DFT results

Compound  Symmetry  Theory  Colour CIELAB (L*)  Colour CIELAB (a*)  Colour CIELAB (b*)  Colour CIELAB (C*)
orthorhombic Pd-Au-Ga compound Pd4AuGa  Cmmm  r2SCAN  81  2  6  6
ThCr2Si2-type BaRu2As2  I4/mmm  r2SCAN  71  3  -1  3
monoclinic Au-Zn-Sn compound Au6ZnSn  C2/m  r2SCAN  87  0.00  10  10
trigonal Ba-Sr-Pd compound BaSrPd  P3m1  r2SCAN+rVV10  73  0.00  3  3